Simulation summary

We ran r²SCAN on Y<sub>3</sub>AlH (space group Pm-3m) and found that its shear modulus is 40 GPa and its Young's modulus is 97 GPa.
We ran r2SCAN+U on NiScO<sub>3</sub> (space group R3) and found that its computed band gap is 0.73 eV.
When the (20-21) face of thorium monosulphide (ThS) (space group P6<sub>3</sub>/mmc) is calculated with r²SCAN, the surface energy is 1.07 J/m².
We ran r2SCAN, quasi-harmonic to first order on Cu<sub>4</sub>Zn (space group I4/m) and found that its mean linear thermal expansion at 300 K by r2SCAN is 15.9 10⁻⁶/K, its mean linear thermal expansion from 300 to 1000 K by r2SCAN is 16.5 10⁻⁶/K, its mean Grüneisen parameter at 300 K by r2SCAN is 2.10 and its thermal pressure coefficient at 300 K by r2SCAN is 7.00 MPa/K.
We ran r²SCAN on Ru<sub>3</sub>OsGa<sub>4</sub>Al<sub>4</sub> (space group C2) and found that its density is 8.81 g/cm³, its energy above competing phases is 2 meV/atom and its cohesive energy is 4.97 eV/atom.
We ran HSE06 on MgV2O4 (space group I41/a) (temperature: 600) and found that its share of the heat-carrying phonons' scattering that is by four-phonon collisions at 600 K by the Boltzmann equation in HSE06 is 6.6 % and its free path beyond which half of the heat is carried at 600 K by the Boltzmann equation in HSE06 is 46.3 nm.
When CaTa<sub>4</sub>O<sub>11</sub> (space group P6<sub>3</sub>22) is calculated with HSE06, the lattice thermal conductivity in its best direction at 300 K by the Boltzmann equation in HSE06 is 3.20 W/(m K).
We ran HSE06, on the structure from r2SCAN, of the electrons alone, at long wavelengths on Gd2CuTiO6 (space group P21/m) and found that its refractive index is 2.203 and its birefringence is 0.072.
When barium diselenide (BaSe<sub>2</sub>) (space group P6<sub>3</sub>/mmc) is calculated with optB86b-vdW, the net magnetic moment is 0.00 μB per atom.
We ran Boltzmann equation in PET-MAD, on a structure that the potential relaxed and DFT didn't on GaPON<sub>2</sub> (space group Cc) (temperature: 300) and found that its mean lattice thermal conductivity at 300 K by the Boltzmann equation in a learned potential is 19.40 W/(m K), its lattice thermal conductivity in its best direction at 300 K by the Boltzmann equation in a learned potential is 22.14 W/(m K), its lattice thermal conductivity in its worst direction at 300 K by the Boltzmann equation in a learned potential is 17.15 W/(m K), its ratio of the best direction's lattice thermal conductivity to the worst's at 300 K by the Boltzmann equation in a learned potential is 1.29, its mean lattice thermal conductivity with one isotope of each element at 300 K by the Boltzmann equation in a learned potential is 19.54 W/(m K) and its mean width of the phonons, as a share of their frequency, at 300 K by the Boltzmann equation in a learned potential is 0.94 %.
When Ga<sub>4</sub>O<sub>3</sub>(AsO<sub>4</sub>)<sub>2</sub> (space group P1) is calculated with r2SCAN+D4, the computed band gap is 2.79 eV.
We ran r2SCAN's bands fitted to HSE06's (with spin-orbit coupling) on YCuZnAsP (space group P3m1) (temperature: 900, bands: hse06, carriers: electrons, doping: 19) and found that its band gap of the bands used, in HSE06 with spin-orbit coupling is 0.37 eV.